Task: estimate the r²SCAN on r²SCAN+rVV10 geometries result for a surface Hf atom (bonded to 6 O, and to O of the adsorbate; 1.9 Å below the adsorbate-free surface's top heavy atom; one of 2 alike) beside intact adsorbed tricarbonyl(2,3-dimethylbutadiene)ruthenium on hydroxylated (-111) surface of monoclinic HfO$_{2}$ with 2.3 terminal and 2.3 bridging OH groups per nm² (areal coverage of 0.76 per square nanometer).
Answer: Bader charge of Hf (ground state) 2.65 e, Bader charge of Hf (with the core hole, counting its charge) 2.79 e and range of the initial-state Hf 4f7/2 shifts over the like atoms (highest less lowest) 0.12 eV

Q: What does r²SCAN on r²SCAN+rVV10 geometries give for a Hf atom (in C6H20Hf2N3O3; bonded to 3 O, and to 2 O of the surface) of the adsorbed product of the step Hf-O-H* + Hf(NMe2)4 → Hf-O-Hf(NMe2)3* + HNMe2 (earlier: HfCl4 binds at O-H and loses Cl as HCl, then H2O replaces the grafted group's Cl with OH, releasing HCl (three times)) on (101)-oriented α-cristobalite SiO$_{2}$ with a single-silanol surface concentration of 4.9 × 10¹⁴ cm⁻² (areal coverage of 0.61 per square nanometer) (remark: the product may have lower forms)?
A: The Bader charge of Hf (ground state) is 2.60 e.

Task: estimate the r2SCAN result for a vacancy of Hf in HfZrO4 (space group Pc) (polar orthorhombic phase, Hf and Zr in alternate (001) planes, charge -4, atom: Hf with 7 O at 2.05 to 2.23 Å, 3.5 Å from the defect).
Answer: Bader charge of Hf (ground state) 2.64 e and change in the Bader charge of Hf (from the perfect crystal) -0.02 e

Task: estimate the r2SCAN result for a Hf atom (bonded to 6 O at 2.04 to 2.32 Å and 1 Pt at 3.44 Å; 3.3 Å into the amorphous HfO2 from the electrode's outer plane) in a stack of a-HfO$_{2}$ between platinum (111) contacts (remark: one small model of the interface; the stack has a lower, rebuilt form).
Answer: Bader charge of Hf (ground state) 2.67 e and gain of electrons on the atom with a core hole (in the bands within about 1 eV of the Fermi level) 0.16